r²SCAN+rVV10 gives an O atom (in ClMoO2; bonded to Mo, and to Hf of the surface; one of 2 alike) of reacted MoO2Cl2 (split into ClMoO2 (on Hf and O) and Cl (on Hf)) on amorphous HfO2 with 6.7 F per nm² (coverage 0.84 per nm²) (remark: one small patch, and a learned potential made the glass; the surface is metastable, as it has a lower form; other products may be lower) an internuclear distance of the oxygen-molybdenum bond of 1.73 Å, a d(O–Hf_surf) of 2.27 Å and a height h above the top non-H atom of the adsorbate-free slab of -1.6 Å.
r²SCAN+rVV10 predicts that an O atom (bonded to Mo; one of 2 alike) of intact adsorbed MoO2Cl2 on Si(100)-(2×1), with one NH2 and one H on each dimer, and every NH2 on the same side of the row (coverage 0.85 per nm²) (remark: at best metastable, as a reacted form is lower) has an internuclear distance of the oxygen-molybdenum bond of 1.71 Å and a height h above the top non-H atom of the adsorbate-free slab of 0.4 Å.